When LiSmS2 (R-3m) is calculated with r²SCAN, the volume per atom is 21 Å³ per atom.